{"formula": "Pr-Ni-In compound PrNiIn₄", "sg": "Cmcm", "xc": "DFT (r2SCAN)", "reflectance (450 nm) [%]": 60, "reflectance (550 nm) [%]": 61, "reflectance (633 nm) [%]": 59, "reflectance (650 nm) [%]": 59}